Computed values

Q: What does PBEsol+D3(BJ) give for the (101) surface of Ba5Ag (P4/mmm) (8.1 Å film)?
A: The average DOS within approximately ±0.2 eV of the Fermi level is 2.030 states/eV per atom.

Task: estimate the DFT-HSE06 result for a substitutional Ga impurity at the Hg site (Ga(Hg)) in MgHg₃Te₄ (P-43m) (1 out of 12).
Answer: theoretical largest gap near E_F 0.638 eV and theoretical occupied-unoccupied gap 0.000 eV

Q: What does PET-OMat-S (machine-learned potential) give for Sc₂Rh₃Ga (P-3m1)?
A: The lowest zone-center optical phonon frequency (negative if imaginary) is 75.75 cm⁻¹.

Q: What does DFT-HSE06 give for a (001)-oriented SnSSe surface (F-43m) (10.6 Å thick film)?
A: The ionization potential (IP) is 6.21 eV.

Q: What does DFT (LDA) give for Cd substituting for In (site 3 of 3) in In6AlSb7 (P1) (1 in 12)?
A: The theoretical occupied-unoccupied gap is 0.000 eV.

Task: estimate the DFT-PBEsol result for a neutral As vacancy (site 3 of 3) in Ga3Al4As7 (R3) (28-atom cell, from the pure elements).
Answer: formation enthalpy 3.92 eV

Q: What does r2SCANh give for Cr₃AgO₈ (P-1)?
A: The theoretical largest gap near E_F is 1.906 eV, the theoretical occupied-unoccupied gap is 1.906 eV and the maximum site-projected spin moment is 2.496 μ_B.

Q: What does DFT-HSE06 give for hexagonal perovskite Ba₅Nb₄O₁₅ (remark: doubtful: it includes the strain energy of another functional's geometry)?
A: The ΔH_f is -3.09 eV/atom.

Q: What does DFT-PBEsol give for Zn₂ZrGe₂ (Cmcm)?
A: The ΔH_f is -0.40 eV/atom.

Q: What does MACE-MPA-0 (machine-learned potential) give for a substitutional Ge impurity at the P site (Ge(P)) in Ga₃Al₃N₄P₂ (P-4m2) (1 out of 8)?
A: The energy of substitution is 1.36 eV.

Q: What does DFT-r2SCAN give for the (110) surface of TiNb2Sn (F-43m) (9.3 Å film)?
A: The γ_surf is 1.78 J/m2.

Task: estimate the OFR2 result for Nb₅Co₆Pt (Immm).
Answer: theoretical E_gap 0.00 eV